Crystal, Symmetry, Functional, Superconducting transition temperature from anisotropic Eliashberg theory with the r2SCAN functional [K], expt.
Hf2ZrC3, P-3m1, anisotropic Eliashberg theory in r2SCAN, 0.0, -
Sc6N5, C2/m, anisotropic Eliashberg theory in r2SCAN, 0.0, -
diniobium nitride (Nb2N), P-3m1, anisotropic Eliashberg theory in r2SCAN, 3.5, Nb2N (phase not stated): superconducting temperature 8.6 K
LiPt7, Fm-3m, anisotropic Eliashberg theory in r2SCAN, 0.9, -
Zr3Rh3Al, Cmcm, anisotropic Eliashberg theory in r2SCAN, 2.5, -
AcSi3, P6_3/mmc, anisotropic Eliashberg theory in r2SCAN, 3.5, -
FeB-type HfSi, Pnma, anisotropic Eliashberg theory in r2SCAN, 0.0, -
Pt7In, Fm-3m, anisotropic Eliashberg theory in r2SCAN, 0.6, -
ScHf5N6, C2/m, anisotropic Eliashberg theory in r2SCAN, 7.6, -
In2AsS, P4/mmm, anisotropic Eliashberg theory in r2SCAN, 1.1, -
D022 NbNi3, -, anisotropic Eliashberg theory in r2SCAN, 0.0, -
ThCu2In, Fm-3m, anisotropic Eliashberg theory in r2SCAN, 0.9, -
TiNbC2, R-3m, anisotropic Eliashberg theory in r2SCAN, 5.4, -
La4Ge2Cl3, P-3m1, anisotropic Eliashberg theory in r2SCAN, 0.0, -
Sc2BC2, I4/mmm, anisotropic Eliashberg theory in r2SCAN, 0.0, -
Tm2Zn17, R-3m, anisotropic Eliashberg theory in r2SCAN, 0.0, -
Hf3InC2, P6_3/mmc, anisotropic Eliashberg theory in r2SCAN, 0.0, -
K2CdIn7, P-4m2, anisotropic Eliashberg theory in r2SCAN, 0.5, -
ordered Hf0.75Zr0.25N, P6_3/mmc, anisotropic Eliashberg theory in r2SCAN, 4.3, -
ordered Mg0.5Zn0.5Ga, Pnma, anisotropic Eliashberg theory in r2SCAN, 0.8, -
TiTcB2, Pnma, anisotropic Eliashberg theory in r2SCAN, 1.9, -
La4P3Br, R-3m, anisotropic Eliashberg theory in r2SCAN, 0.7, -
SrErZn4, P6/mmm, anisotropic Eliashberg theory in r2SCAN, 0.2, -